DFT results

Task: estimate the LAK ΔSCF on r2SCAN geometries result for an O atom (neighbours Zn at 1.92 Å (which has 4 O), Zn at 2.07 Å (4 O), In at 2.11 Å (5 O), In at 2.43 Å (5 O); 2.37 Å from the defect) at interstitial H (charge -1; as H on metal; nearest metals In at 1.8 Å, In at 1.9 Å, Zn at 2.9 Å, Zn at 3.0 Å and Zn at 3.2 Å) in amorphous InZnO_x (In/Zn = 1/1) (remark: not checked against measurements; a learned potential made the glass; usually not the lowest form at this charge; without the cell's charged background, about 0.2 eV higher per unit of positive charge).
Answer: O 1s core-level binding energy shift relative to the O average in the defect-free film -0.06 eV

Q: What does LAK on r2SCAN geometries give for an O atom (bonded to 3 In and 1 Zn; 2.90 Å from the defect) at an O vacancy (charge +2; the missing O was bonded to 2 In and 1 Ga; nearest metals Ga at 1.3 Å, In at 2.4 Å, In at 2.5 Å, Zn at 2.9 Å and In at 3.3 Å) in a-InGaZnO (In:Ga:Zn = 10:1:1) (remark: such values missed their lab check; a learned potential made the glass; includes a lasting rearrangement of the glass)?
A: The ¹⁷O quadrupole coupling C_Q (eQV_zz/h) is -1.17 MHz.

Q: What does transition-state theory on HSE06-D3(BJ)//r2SCAN+rVV10 give for the reaction N-H* + SiMe2Cl2 → N-SiMe2Cl* + HCl (first ligand exchange) on β-Si3N4(0001) functionalized with 6.0 NH2 and 6.0 NH per square nanometer (1.50 nm² cell) (remark: r2SCAN+rVV10 missed its lab check on barriers)?
A: The log10 of the barrier-crossing rate in s⁻¹ per vacant site from the gas phase at 100 °C and 1 Torr is -3.6, the log10 of the barrier-crossing rate in s⁻¹ per vacant site from the gas phase at 200 °C and 1 Torr is -3.0, the log10 of the barrier-crossing rate in s⁻¹ per vacant site from the gas phase at 300 °C and 1 Torr is -2.5, the log10 of the barrier-crossing rate in s⁻¹ per vacant site from the gas phase at 400 °C and 1 Torr is -2.2, the log10 of the first-order rate constant in s⁻¹ for barrier crossing from the adsorbed state at 100 °C is 2.3 and the log10 of the first-order rate constant in s⁻¹ for barrier crossing from the adsorbed state at 200 °C is 4.2.

Task: estimate the LC-ωPBE-D3(BJ)/SMD//B3LYP-D4 result for the aqueous oxidation of the Si-Si bond of SiHF-Si on an edge of a ten-atom cage cut from silicon and capped with H, as on a (100) face (a cluster model of silicon) by ClO⁻ (3 further explicit waters, etchant at 1 mol/L, multistep oxidation) (remark: this method missed its lab check; only the oxidant's O transfer was searched, and its Cl transfer may be much faster).
Answer: effective activation Gibbs energy at 25 °C (maximum rise above the lowest preceding minimum, reactants included) 48.4 kJ/mol and per-bond log10 TST rate (rate in s⁻¹) for 1 M etchant at T = 25 °C 4.3

Q: What does DFT-PBEsol give for the band of the Si-O stretch of OH bonded to Si (2 modes per cell) at the reacting site before the step Hf-O-H* + SiH(NMe2)3 → Hf-O-SiH(NMe2)2* + HNMe2 (earlier: HfCl4 binds at O-H and loses Cl as HCl, then H2O replaces the grafted group's Cl with OH, releasing HCl (three times)) on α-cristobalite SiO2(101) surface with 4.9 single silanol groups per nm² (1.6 nm² cell)?
A: The d_avg of the bonds involved in the stretching mode is 1.623 angstrom.

Q: What does RPBE//rev-vdW-DF2 give for the reaction CH3OH* → CH2OH* + H* on Ru(0001) precovered with 1.3 dmbd per nm² (1.59 nm² cell, dmbd: 2,3-dimethylbutadiene) (remark: any barrier to entering the layer is left out)?
A: The energy of the activated complex relative to the reactant in the gas phase is 0.97 eV.

Task: estimate the r2SCAN with HSE06 band edges result for O incorporated on the As sublattice in Al8SbAs7 (F-43m) (an ordered alloy, on the 24g site with 4 Al neighbours at a mean 2.47 Å, in the growth that favours it most, with chemical potentials relative to the elements of -5.51 eV for O and -1.25 eV for As) (remark: not checked against measurements).
Answer: formation energy at the VBM for charge state +1 1.87 eV, formation energy at the VBM for charge state 0 3.00 eV, formation energy at the VBM for charge state -1 3.92 eV and E_form (EF at midgap) 2.70 eV

Q: What does r2SCAN ΔSCF on r2SCAN+rVV10 geometries give for a surface Zn atom (bonded to 3 S, and to Cl of the adsorbate; 2.2 Å below the adsorbate-free surface's top heavy atom) beside reacted SiCl4 (split into Cl3Si (on S and Zn) and Cl (on Zn)) on bare zinc-blende ZnS(110) (coverage 0.82 per nm²) (remark: its lab check passed, but had no case like this; other products may be lower)?
A: The ΔBE(Zn 2p3/2) vs. the substrate peak is 0.28 eV, the initial-state term of ΔEB(Zn 2p3/2) relative to the substrate line is 0.13 eV and the relaxation contribution to the Zn 2p3/2 chemical shift with respect to the substrate peak is 0.15 eV.

Task: estimate the DFT (r2SCAN) result for an Ag interstitial defect in bixbyite scandium oxide (in the lowest form on its migration path) (remark: a rival form or path lies close; not checked against measurements).
Answer: V_rel (q = +1, EF = VBM) 14.3 Å3 and ΔV_rel (q = +1, EF = EC) 15.6 Å3

Q: What does r2SCAN ΔSCF on r2SCAN+rVV10 geometries give for a surface O atom (bonded to 3 Al; 3.7 Å below the adsorbate-free surface's top heavy atom) beside intact adsorbed AlMe2(OiPr) on amorphous Al2O3 bearing 7.2 fluorine atoms per square nanometer (coverage 0.90 per nm²) (remark: its lab check passed, but had no case like this; one small patch, and a learned potential made the glass; the surface is metastable, as it has a lower form; a bond of the surface opens)?
A: The O 1s binding energy (referenced to the vacuum level of the adsorbate-free surface, calibrated to one measured line) is 537.48 eV, the ΔBE(O 1s) vs. the substrate peak is -0.24 eV, the initial-state term of ΔEB(O 1s) relative to the substrate line is -0.35 eV and the relaxation contribution to the O 1s chemical shift with respect to the substrate peak is 0.11 eV.

Q: What does DFT-PBEsol give for the band of the bend of OH bonded to three La (the highest in wavenumber of 4 such; one mode per cell) at the reacting site after the step O-H* + O-HfCl3* → (O)2HfCl2* + HCl (earlier: HfCl4 binds at O-H and loses Cl as HCl) on hydroxylated hexagonal La2O3(0001), with 10.0 OH per nm² (1.2 nm² cell) (remark: not checked against measurements; one of several forms of this termination; the product may have lower forms; rough, from few k-points)?
A: The IR intensity per cell summed over both in-plane directions is 340 km/mol.

Q: What does DFT (LDA) give for a bilayer of PtSSe (S-Pt-Se from the bottom) on PtS2 in AbC AcB stacking (sites lettered from the bottom, anions in capitals, strained to a common lattice) (remark: not checked against measurements)?
A: The valence band edge Ev relative to the vacuum above the top surface is -5.044 eV and the conduction band minimum relative to the top vacuum level is -4.367 eV.